Computed values

a single gas-phase pair of neutral Y and Pt atoms (lowest state identified, atoms colliding head-on, vs. initial relative kinetic energy) was studied in scalar-relativistic PBE0 (remark: not checked against measurements; lacks spin-orbit coupling, which matters here), where its minimum internuclear distance at a collision energy of 1 eV equals 1.755 Å, its minimum internuclear distance at a collision energy of 3 eV equals 1.704 Å, its minimum internuclear distance at a collision energy of 10 eV equals 1.585 Å, its minimum internuclear distance at a collision energy of 30 eV equals 1.412 Å and its minimum internuclear distance at a collision energy of 100 eV equals 1.176 Å.